Compound; Space group; Case; Theory; Remark; Formation energy [eV per atom]
TiSiC2; P3m1, trigonal; 38% unlike-species pairs, P3m1 ordering; PBE; -; -0.14
Cd3Se2Te; P6_3mc, hexagonal; -; r2SCAN+D4; doubtful: it includes the strain energy of another functional's geometry; -0.65
iridium oxide Ir3O8; Cmmm, orthorhombic; -; LDA; -; -0.88
Mo2S3Se; P3m1, trigonal; -; PET-OMat-S (machine-learned potential); doubtful: it includes the strain energy of another functional's geometry; -0.81
titanium molybdenum sulfide TiMoS4; P-6m2, hexagonal; -; PBE+D3(BJ); -; -1.13
VNb3S4Se4; P-3m1; -; LDA; doubtful: it includes the strain energy of another functional's geometry; -0.97
SnReS2Se2; P3m1; -; rSCAN; doubtful: it includes the strain energy of another functional's geometry; -0.14
Pb2SSe; P4/mmm, tetragonal; -; PET-MAD-S 1.6 (machine-learned potential); doubtful: it includes the strain energy of another functional's geometry; -0.68